Compound	Symmetry	System	Functional	Remark	Result
alpha-quartz SiO$_2$	P3$_2$21	nearest-neighbor Sn$_{\mathrm{Si}}$–H$_{\mathrm{i}}$ pair, spin magnetic moments of 0 and 1 μB in charge states +1 and 0, respectively	DD-r²SCAN	-	charge-state transition level (+/0) referenced to the VBM 5.98 eV; charge-state transition level (+/0) under the CBM 4.60 eV
amorphous In-Ga oxide (In:Ga = 3:1)	-	O atom (bonded to 4 In; 3.56 Å from the defect) at an O vacancy holding one H (charge +1; as H on metal; the missing O was bonded to 3 In and 1 Ga; nearest metals In at 2.0 Å, In at 2.4 Å, Ga at 2.5 Å, In at 2.6 Å and In at 2.8 Å)	r²SCAN	not checked against measurements; a learned potential made the glass; includes a lasting rearrangement of the glass; without the cell's charged background, about 0.2 eV higher per unit of positive charge; with the core hole its sign may differ	O 1s binding energy shift without final-state effects, relative to the O average in the defect-free film 0.09 eV; initial-state O 1s core-level shift (CLS) from the same atom's binding energy in the pristine structure -0.03 eV
diamond cubic Si	Fd$\bar{3}$m	nearest-neighbor Au$_{\mathrm{Si}}$–Si$_{\mathrm{i}}$ pair, spin magnetic moments of 0 and 1 μB in charge states +1 and 0, respectively	HSE06	it has rearranged away from the named sites; one charge is never the lowest (negative U); one vibration describes it poorly; from an extrapolated curve; such barriers missed their lab check, and real ones can be far lower	classical electron trapping barrier from configuration-coordinate potential energy curves, defect charge +1 before capture 0.00 eV; Marcus barrier height for electron trapping at the defect with charge +1 0.00 eV
PtSi thermal ALD (Pt(CH$_2$CHCH$_2$)$_2$ → SiH$_2$Cl$_2$ pulse sequence) on PtSi(011) (Si-terminated, b < a < c)	-	doses: 10 Pa for 2 s then 100 Pa for 10 s, with 5 s purges	a mean-field microkinetic model on RPBE//rev-vdW-DF2 (worse than guessing on published processes)	this model missed its lab check; growth from the precursor alone may be false; the model has no sink for the precursor's carbon, so any that stays limits growth; saturation is unsure, as dense layers rebuild the surface; no growth of PtSi, with solid C favoured; that may be false, as this functional puts deposition too far uphill	net GPC (Pt, 300 °C) 0.0085 atoms/nm²; net GPC (Si, 300 °C) 0.015 atoms/nm²; net GPC (Pt, 400 °C) 0.013 atoms/nm²; net GPC (Si, 400 °C) 0.00 atoms/nm²
the aqueous equilibrium [Cr(C2O4)(H2O)4]⁺ + C2O4²⁻ ⇌ [Cr(C2O4)2(H2O)2]⁻ + 2 H2O	-	ligand, in any protonation state: oxalate	LC-ωPBE-D3(BJ)/SMD//B3LYP-D4 with no outer waters	the same calculation in ωB97M-V/SMD missed its lab check; the method's mean absolute error on like measurements is 10.4 log units; a structure keeps a stray imaginary mode	log K for binding at 25 °C 20.9
SiO$_2$ over Si$_3$N$_4$	-	added O atom (bonded to 2 Si at 1.59 to 1.66 Å with an angle of 124°; 0.8 Å into the amorphous SiO2 from the interface) at interstitial O (charge -2; 0.8 Å into the amorphous SiO2 from the interface) in a stack	r²SCAN ΔSCF on HSE06 geometries	atoms' shifts narrowly missed their lab check; one small model of the interface; atoms move off their sites	O 1s core-electron binding energy shift (ΔCEBE), zeroed at the interior average of the amorphous SiO$_2$ film without the defect -2.42 eV
amorphous InGaZnO_x (In/Ga/Zn molar ratio 3/2/1)	-	O atom (bonded to 1 In and 2 Ga; 2.43 Å from the defect) at an O vacancy holding two H (charge +2; as one H on metal and a hydroxyl; the missing O was bonded to 1 In, 1 Ga and 1 Zn; nearest metals Zn at 1.9 Å, Ga at 1.9 Å, In at 2.3 Å, Ga at 3.3 Å and In at 3.7 Å)	HSE06 on r²SCAN geometries	such values missed their lab check; a learned potential made the glass	¹⁷O NMR quadrupolar coupling parameter C_Q 6.02 MHz
reaction Mo(CH2CHCH2)Cp(CO)2* + O* → Mo(cyclo[CCHCHCHCH])(CH2CHCH2)(CO)2* + OH* on Mo(110) precovered with 9.1 O per nm²	-	surface cell area 1.75 nm²	RPBE//rev-vdW-DF2	the clean surface's cell may differ in width	ΔE$_{TS}$ relative to the clean surface (gas-phase reference for both) 3.17 eV
Pt	Fm-3m	Sn migration by the vacancy mechanism, path: the lowest for long-range travel, on Pt's site, paired with a vacancy of Pt	PBEsol	this method missed its lab check	pressure derivative of the migration barrier, dE_m/dP 2.5 Å3; strain derivative of the migration barrier for biaxial strain in the (111) plane (tensile positive), minimum over orientations -65 meV/%; strain derivative of the migration barrier for biaxial strain in the (111) plane (tensile positive), maximum over orientations -6 meV/%; lowest (signed) strain coefficient of the migration energy among orientations, under uniaxial tension along [100] -110 meV/%; max. dE_m/dε over orientations (uniaxial stress ∥ [100], tensile ε > 0) 57 meV/%
PtAl	P213	free-standing 0.73 nm thick (100) film, 6 atomic layers, both faces Al/Pt-terminated and cut 0.92 Å above the next Al/Pt layer, with 4.2 O atoms/nm² adsorbed in an ordered layer on the top face, 300 K, current along the less conductive in-plane <100> axis, by projection on atomic spheres	r²SCAN	-	relative contribution of atomic layer 6 from the top (aluminum and platinum) to the ballistic conductance 17.0 %
gaseous W(CO)4(PMe3)	-	name: tetracarbonyl(trimethylphosphine)tungsten	G0W0@ωB97X-D3(BJ)//ωB97X-D3(BJ)	not checked against measurements	electron binding energy of occupied level 19, numbered downward from the highest with degenerate levels taken together 18.3 eV; electron binding energy of occupied level 20, numbered downward from the highest with degenerate levels taken together 18.7 eV; electron binding energy of occupied level 21, numbered downward from the highest with degenerate levels taken together 23.1 eV; electron binding energy of occupied level 22, numbered downward from the highest with degenerate levels taken together 24.9 eV; electron binding energy of occupied level 23, numbered downward from the highest with degenerate levels taken together 32.8 eV; electron binding energy of occupied level 24, numbered downward from the highest with degenerate levels taken together 33.8 eV
the gas-phase protolysis PtCl2(CO)2 + CH3CH2OH → Pt(CH3CH2O)Cl(CO)2 + HCl	-	-	transition-state theory with Eckart tunneling on r²SCAN-D4//ωB97X-D3(BJ)	the same calculation in ωB97M-V missed its lab check on rates	log₁₀ of the second-order rate constant (cm³ molecule⁻¹ s⁻¹) in the infinite-pressure limit at 100 °C -28.3; log₁₀ of the second-order rate constant (cm³ molecule⁻¹ s⁻¹) in the infinite-pressure limit at 200 °C -25.5; log₁₀ of the second-order rate constant (cm³ molecule⁻¹ s⁻¹) in the infinite-pressure limit at 300 °C -23.7; log₁₀ of the second-order rate constant (cm³ molecule⁻¹ s⁻¹) in the infinite-pressure limit at 400 °C -22.4
2H-AlN	-	nearest-neighbor Hf$_{\mathrm{Al}}$–Li$_{\mathrm{Al}}$ pair, charge +1, spin 1, about Cs symmetry, nucleus: Al with 4 N at 1.87 to 1.89 Å, 1.89 Å from the atom with the most spin, mean of 2 alike, the lower in isotropic coupling's size of 2 such	DD-PBE0 on HSE06 geometries	-	quadrupole coupling constant C$_Q$(²⁷Al) 3.89 MHz; Voronoi spin population of the atom -0.002 electrons
Ru	P63/mmc	Ta-C pair (Ta on Ru's site and interstitial C), 96-site supercell, 3.60 Å apart, sharing 2 host neighbours, C beside 6 Ru	r²SCAN	-	shortest C-Ru interatomic distance 1.99 Å
atomic H adsorbed on Al-terminated θ-CuAl2(001) precovered with 16.4 H per nm²	-	surface cell area 1.46 nm²	rev-vdW-DF2	the surface itself rearranges; the search may have missed a lower arrangement of the layer; may include a further rebuilding of the surface	q$_{Bader}$(ads) -0.67 e; ΔΦ (after minus before adsorption) 0.12 eV; highest harmonic wavenumber of the adsorbate 1777 cm^-1
isolated Au adatom on graphene under 3% biaxial tensile strain	-	-	transition-state theory on PBEsol with r²SCAN+rVV10's prefactor	the same calculation in r2SCAN+rVV10 missed its lab check on barriers; only a scale, as the barrier is under 3 kT	surface-diffusion hop rate per path, lowest-barrier direction, 25 °C 1.5e+11 s⁻¹; surface-diffusion hop rate per path, lowest-barrier direction, 100 °C 2e+11 s⁻¹; surface-diffusion hop rate per path, lowest-barrier direction, 250 °C 2.8e+11 s⁻¹; surface-diffusion hop rate per path, lowest-barrier direction, 400 °C 3.3e+11 s⁻¹
α-Ga2O3 (R-3c) with Si on 6.25% of the Ga sites (2.6×10²¹ cm⁻³)	-	periodic array of neutral dopants, at the undoped r2SCAN lattice, no spin-orbit coupling	HSE06 on r²SCAN geometries	not checked against measurements	free-electron density normalized to the dopant density (n/N$_{dop}$) 1; theoretical undoped host band gap 4.616 eV
InGaZnO$_4$ (indium gallium zinc oxide)	P2/m	W$_{\mathrm{Ga}}$, Ga and Zn ordered in rows, charge +2, spin 1/2, about Cs symmetry, nucleus: O with 1 W at 1.86 Å and 2 Zn at 2.06 Å, 1.86 Å from the atom with the most spin	r²SCAN on HSE06 geometries	sensitive to the k-mesh	electric quadrupole interaction constant eQV_zz/h of O-17 4.54 MHz; Voronoi spin population of the atom 0.072 electrons
Sc-terminated ScSi(010) surface covered by a layer of F atoms	-	axes c < a < b, 10.3 F atoms/nm²	r²SCAN+rVV10 on rescaled rev-vdW-DF2 geometries	the same calculation in rev-vdW-DF2 missed its lab check on pure metals	integral adsorption energy per F atom relative to gaseous HF − ½ H$_2$, negative if exothermic -2.18 eV
Cu(Me-amd) + O → Cu(CH$_3$NC(CH$_3$)NCH$_2$) + OH in the gas phase	-	Me-amd: N,N'-dimethylacetamidinate	CCSD(T)//ωB97X-D3(BJ)	the same calculation in ωB97M-V missed its lab check on transition metals' reaction enthalpies	Δ$_r$H(298 K) -92.4 kJ mol⁻¹
amorphous InGaZnO_x (In/Ga/Zn molar ratio 2/1/3)	-	Zn atom (bonded to 4 O; 3.66 Å from the defect) at an O vacancy (charge +2; the missing O was bonded to 1 In, 1 Ga and 2 Zn; nearest metals Zn at 2.1 Å, Zn at 2.3 Å, In at 2.4 Å, Ga at 2.4 Å and Zn at 3.3 Å)	HSE06 on r²SCAN geometries	such values missed their lab check; a learned potential made the glass	⁶⁷Zn C_Q 16.3 MHz
4H-SiC	P6$_3$mc	scandium-for-silicon substitution adjacent to a vanadium-for-silicon substitution, both on k sites of Si, spin moment 0 μB in charge state 0 and 1 μB in charge state -1, metastable in charge state 0	r²SCAN	-	offset ΔQ of the potential energy curve minima for charge states 0 and -1 0.57 amu^½ Å; max. atomic displacement, 0/-1 0.06 Å
SiH2(NEt2)2 adsorbed on bare wurtzite ZnO(10-10)	-	non-dissociative adsorption, θ = 0.54 nm⁻²	HSE06-D3//r²SCAN+rVV10	not checked against measurements; partly dissociated, with a bond stretched by over 18%	adsorption energy E$_{ads}$ (negative = exothermic) -3.04 eV
rutile TiO2 with 2 La for Ti and 1 O vacancy in 8 formula units	-	lowest arrangement found, stress-free, space group P1, the ideal rutile cell's axes a ≤ b	r²SCAN+rVV10	this method missed its lab check; the rutile cell is probably only metastable; the rutile cell is partly reconstructed; undoped rutile TiO2 comes out much too soft	ratio of the soft-mode dielectric strength to the ionic permittivity along c 0.13